DFT results

crystal & symmetry & system & theory & remark & result \\
\hline
Ti$_3$MoSi$_4$ & Pm & neutral Ti on the Mo site, supercell of 32 atoms & DFT-r2SCAN & - & N(E) within ~0.4 eV of E$_F$ 0.499 states/eV per atom \\
Sr$_2$Zn$_4$GeSi$_3$ & P$\bar{4}$m2 & In replacing Si (4-fold site), on 1 of 12 sublattice sites & DFT-PBEsol & doubtful & N(E) within ~0.4 eV of E$_F$ 0.192 states/eV per atom \\
ScZnIn$_2$ & Cmcm & neutral interstitial H atom, supercell of 32 atoms & DFT-PBEsol & - & N(E) within ~0.4 eV of E$_F$ 0.425 states/eV per atom \\
CoIn8 & P31m & - & r2SCAN+rVV10 & - & N(E) within ~0.4 eV of E$_F$ 0.454 states/eV per atom \\
ScPdCu$_2$Ni$_2$ & Imm2 & - & DFT (LDA) & - & N(E) within ~0.4 eV of E$_F$ 0.819 states/eV per atom \\
As$_{10}$Te$_3$ & R$\bar{3}$m & - & optB88-vdW & - & N(E) within ~0.4 eV of E$_F$ 0.170 states/eV per atom \\
AgCu2 & I4/mmm & - & BEEF-vdW & - & N(E) within ~0.4 eV of E$_F$ 0.279 states/eV per atom \\
VNb$_2$TaO$_8$ & P2/m & - & r2SCAN+rVV10 & - & N(E) within ~0.4 eV of E$_F$ 0.327 states/eV per atom; spin polarization near the Fermi level 64.25 %; largest on-site spin moment 1.964 Bohr magnetons \\
La$_8$As$_3$PSe$_4$ & R$\bar{3}$m & Cl replacing Se (site 1 of 2), on 1 of 8 sublattice sites & DFT-PBEsol & - & N(E) within ~0.4 eV of E$_F$ 0.448 states/eV per atom \\
MgScPd$_4$Ga$_2$ & P4/mmm & Co replacing Pd, on 1 of 16 sublattice sites & DFT-r2SCAN & - & N(E) within ~0.4 eV of E$_F$ 0.434 states/eV per atom; spin polarization near the Fermi level -2.83 %; M$_{tot}$ per cell 1.788 Bohr magnetons; largest on-site spin moment 1.684 Bohr magnetons \\
LuPd$_2$Si$_2$ & I4/mmm & neutral vacant Si site, supercell of 25 atoms & HISS & - & N(E) within ~0.4 eV of E$_F$ 0.367 states/eV per atom \\
Ba$_2$Nb$_5$O$_9$ & P4/mmm & Sb replacing Nb (5-fold site), on 1 of 10 sublattice sites & DFT-PBEsol & - & N(E) within ~0.4 eV of E$_F$ 0.229 states/eV per atom \\
Cr$_2$NiB$_2$ & Immm & - & DFT-HSE06 & - & N(E) within ~0.4 eV of E$_F$ 0.341 states/eV per atom \\
YRhBi$_2$ & C2/m & - & SOGGA & doubtful: the cells may differ in a second way, such as a distortion that only some of them made, so their differences needn't come from the stated change & N(E) within ~0.4 eV of E$_F$ 0.715 states/eV per atom \\
RhNiSi2 & P4mm & Pt substituting for Ni, 1 in 8 & HSE03 & - & N(E) within ~0.4 eV of E$_F$ 0.266 states/eV per atom \\
Pd6Se7Cl & P21/m & middle pair & DFT-HSE06 & - & N(E) within ~0.4 eV of E$_F$ 0.346 states/eV per atom \\
In$_2$AlTe$_4$ & I$\bar{4}$2m & Zn replacing In, on 1 of 8 sublattice sites & DFT-HSE06 & - & N(E) within ~0.4 eV of E$_F$ 0.279 states/eV per atom \\
CrTiHfN$_3$ & P3m1 & neutral vacant Ti site, supercell of 24 atoms & vdW-DF2 & not the ground state & N(E) within ~0.4 eV of E$_F$ 0.266 states/eV per atom; spin polarization near the Fermi level -9.46 %; M$_{tot}$ per cell 10.22 Bohr magnetons; largest on-site spin moment 2.553 Bohr magnetons \\
Nb3Ir & Pm-3n & Ag substituting for Ir, 1 in 8 & LDA (VWN) & - & N(E) within ~0.4 eV of E$_F$ 0.844 states/eV per atom \\
Mn2Rh9Cu & P4/mmm & - & vdW-DF2 & - & N(E) within ~0.4 eV of E$_F$ 1.323 states/eV per atom; spin polarization near the Fermi level 26.37 %; largest on-site spin moment 2.659 Bohr magnetons \\
Mg$_4$IrCu & P4/mmm & - & r2SCAN+SOC & - & N(E) within ~0.4 eV of E$_F$ 0.279 states/eV per atom \\
IrGaO$_4$ & I4$_1$md & neutral vacant Ir site, supercell of 24 atoms & DFT-PBEsol & - & N(E) within ~0.4 eV of E$_F$ 0.554 states/eV per atom \\
BaPtGaSn$_2$ & I4mm & Sb replacing Sn, 10% Sb substitution & DFT-r2SCAN & - & N(E) within ~0.4 eV of E$_F$ 0.317 states/eV per atom \\
Y$_2$Ir$_3$CoGa$_4$ & P$\bar{4}$m2 & neutral vacant Ga site (site 3 of 3), supercell of 30 atoms & DFT-HSE06 & - & N(E) within ~0.4 eV of E$_F$ 0.369 states/eV per atom \\
In$_3$AlN$_3$As & Pm & P replacing As, on 1 of 4 sublattice sites & DFT-r2SCAN & doubtful: the cells may differ in a second way, such as a distortion that only some of them made, so their differences needn't come from the stated change & N(E) within ~0.4 eV of E$_F$ 0.053 states/eV per atom \\
HfZr$_2$PtTe$_8$ & P3m1 & neutral vacant Te site (site 3 of 8), supercell of 36 atoms & SOGGA & - & N(E) within ~0.4 eV of E$_F$ 0.419 states/eV per atom \\
A15 Ta$_3$Sn & - & Ni replacing Ta, on 1 of 24 sublattice sites & DFT-r2SCAN & - & N(E) within ~0.4 eV of E$_F$ 0.781 states/eV per atom \\
BaCa$_3$Al$_8$ & P3m1 & - & DFT-HSE06 & - & N(E) within ~0.4 eV of E$_F$ 0.404 states/eV per atom \\
A15 Nb$_3$Si & - & Sb replacing Si, on 1 of 8 sublattice sites & DFT (LDA) & - & N(E) within ~0.4 eV of E$_F$ 1.062 states/eV per atom \\
Pt$_8$Te & I4/mmm & neutral vacant Pt site (next to 10 Pt and 2 Te), supercell of 27 atoms & DFT-r2SCAN & - & N(E) within ~0.4 eV of E$_F$ 0.841 states/eV per atom \\
Hf6MnZn5 & Immm & neutral Zn vacancy (next to 8 Hf, 2 Mn and 4 Zn), 24-atom cell & DFT-PBEsol & - & N(E) within ~0.4 eV of E$_F$ 0.637 states/eV per atom \\
Bi$_2$AsSe & R$\bar{3}$m & neutral As on the Bi site, supercell of 28 atoms & DFT (LDA) & - & N(E) within ~0.4 eV of E$_F$ 0.492 states/eV per atom \\